Computed values

We ran r²SCAN+D3(BJ) on monoclinic GaInMg4Sb2N8 (Pm, No. 6) and found that its electron effective mass is 0.18 m_e.